NbW3Se8 (space group Imm2, #44), Fe_W center (site 1 of 2), 1/6 substitution | GFN1-xTB (tight binding) (remark: doubtful: it relaxed to a cell whose proportions differ from the given one's by over 8%) | DOS near E_F (about ±0.4 eV): 0.253 states/eV per atom